Calculated properties

Within MACE-MPA-0 (machine-learned potential), HfNb3O8 (Immm) (+2.4% biaxial strain parallel to (010)) is found to have a volume per atom of 13 A^3/atom.
Within mBJ, In2GaAlO6 (R3) (uniaxial strain ε = +1% along [0001]) is found to have a computed E_g of 4.1 eV.
NbMoN2 (P-6m2) (shear strain of +6.75% between the [0001] and [1-100] directions) was studied in DFT (PBE), where its DOS within ~0.2 eV of E_F equals 0.418 states/eV per atom, its E_strain equals 37.85 meV per atom and its σ_shear equals 16.97 GPa.
calcium disilicide (P4132) was studied in PET-OMAD-S (machine-learned potential), where its polycrystalline longitudinal elastic wave velocity v_l equals 5.715 km/s, its transverse sound velocity v_t of the polycrystalline aggregate equals 2.303 km/s and its Θ_D (elastic) equals 281.1 K.
Nb5Pt3Si8 (Pm) was studied in DFT (PBEsol), where its heat of formation equals -0.6 eV/atom.
Within DFT (PBE), KAgVF6 (F-43m) is found to have a largest single-site spin moment (m_max) of 1.057 Bohr magnetons.
ordered GaTe0.5Se0.5 (R3m) was studied in DFT-LDA, where its volume per atom equals 26 A^3/atom.
Within DFT (PBEsol), zinc telluride (P63mc) (at a pressure of 4 GPa) is found to have a unit cell dimension a of 4.192 angstrom, a c-axis length of 20.59 angstrom, a theoretical density of 6.137 g/cm3, a mean nearest-neighbour distance of 2.567 angstrom, a shortest Zn–neighbor distance in the first coordination shell of 2.565 angstrom and a longest Zn bond length in the first coordination shell of 2.576 angstrom. As measured, ZnTe (cubic, F-43m) at ambient pressure has a density of 5.51 g/cm³ (298 K).